1. Ba$_{2}$F$_{8}$U (I4/mmm, #139): r2SCAN+U size of the spin moment per uranium atom with spin-orbit interaction included 1.61 μ_B, total spin moment M$_{spin}$ with spin–orbit coupling (SOC) 1.90 μB per formula unit
2. Br$_{8}$K$_{3}$Mn$_{2}$Tl (P$\bar{3}$m1, #164): r2SCAN+U+rVV10 first-neighbor distance r(Mn–Br) 2.43 Å, first-neighbor distance r(K–Br) 3.09 Å, first-neighbor distance r(Tl–Br) 3.12 Å